Calculated properties

gaseous NbI5, name: niobium pentaiodide / ωB97M-V//ωB97X-D3(BJ) (remark: not checked against measurements; far from the other functionals; probably a little low, as the bonds to iodine come out too short) / vertical electron affinity 3.56 eV / anion vertical detachment energy 3.80 eV
gaseous IrI3, name: iridium triiodide / ωB97M-V//ωB97X-D3(BJ) (remark: not checked against measurements; a ground state's spin is unsure; probably a little low, as the bonds to iodine come out too short) / vertical electron affinity 2.89 eV / anion vertical detachment energy 3.61 eV
gaseous CaI2, name: calcium diiodide / PBE0-D3(BJ)//ωB97X-D3(BJ) (remark: not checked against measurements; probably a little low, as the bonds to iodine come out too short) / vertical electron affinity 1.06 eV / anion vertical detachment energy 1.49 eV
gaseous PtMe, name: methylplatinum / r²SCAN-D4//ωB97X-D3(BJ) (remark: not checked against measurements; includes a large, rough spin-orbit shift) / vertical electron affinity 1.58 eV / adiabatic electron affinity 1.62 eV / anion vertical detachment energy 1.60 eV
gaseous CrO2(OH)2, name: dihydroxodioxochromium / ωB97M-V//ωB97X-D3(BJ) (remark: not checked against measurements; unsure, as CCSD(T) disagrees; the double hybrid and the other functionals disagree) / vertical electron affinity 2.20 eV / adiabatic electron affinity 2.99 eV / anion vertical detachment energy 3.94 eV
gaseous CuCl(NH3), name: amminechlorocopper / r²SCAN-D4//ωB97X-D3(BJ) (remark: not checked against measurements) / vertical electron affinity 0.36 eV / adiabatic electron affinity 0.40 eV / anion vertical detachment energy 0.40 eV
gaseous PhNO2, name: nitrobenzene / PBE0-D3(BJ)//ωB97X-D3(BJ) (remark: not checked against measurements) / vertical electron affinity 0.74 eV / anion vertical detachment energy 1.43 eV
gaseous MoF6, name: molybdenum hexafluoride / CCSD(T)//ωB97X-D3(BJ) (remark: not checked against measurements; a large triples correction) / vertical electron affinity 3.60 eV / anion vertical detachment energy 4.54 eV